Ti6PdSb (Pm-3) by r²SCAN => ΔE$_{f}$ -0.40 eV/atom
Ga$_{5}$AlN$_{2}$As$_{4}$ (Cm, no. 8), S on the N site (site 1 of 2), 1/6 substitution by N12 => electronic DOS in a window of about ±0.4 eV centered on the Fermi energy 0.114 states/eV per atom
GeBi$_{4}$STe$_{6}$ (P$\bar{3}$m1, no. 164), Se on the Te site (site 3 of 3), 1/18 substitution by r2SCAN+rVV10 => lattice constant a 4.291 angstrom, lattice parameter c 24.05 angstrom, average of the 6 shortest interatomic distances from the doping site 3.021 angstrom, lattice volume change on a per-atom basis -0.694 %
WSnS$_{4}$ (P$\bar{3}$m1, no. 164), P on the S site (site 3 of 4), 1/24 substitution by r2SCAN0 (remark: doubtful: the moment doesn't fit the electron count, so bands are partly filled on this k-mesh) => calculated electronic gap between occupied and empty levels 0.000 eV, total spin moment m$_{s}$ of the cell 0.778 Bohr magnetons, maximum site-projected spin moment 0.133 Bohr magnetons
Ba3SrSb4O14 (Amm2) by MACE-MPA-0 (machine-learned potential) => bulk modulus K 102 GPa
Mo$_{9}$Pt$_{2}$Ag (P2/m, no. 10), Nb on the Mo site (site 2 of 4), 1/18 substitution by GGA-PBEsol => ΔE$_{sub}$ -0.26 eV
Ru$_{7}$Rh$_{2}$Ni (P3m1, no. 156), Co on the Ru site (site 5 of 7), dopant: Co, 14.3% by HSE (remark: doubtful: the cell isn't fully relaxed) => electronic DOS in a window of about ±0.4 eV centered on the Fermi energy 0.658 states/eV per atom, spin polarization near E$_{F}$ -6.65 %, total spin moment m$_{s}$ of the cell 3.598 Bohr magnetons, maximum site-projected spin moment 2.301 Bohr magnetons
(001)-oriented BaTiO$_{3}$ surface (C2/m, no. 12), 18.1 Å thick film by HSE => calculated E$_{gap}$ 4.85 eV; vs lab value: bulk BaTiO3 (tetragonal, P4mm): band gap 3.3 eV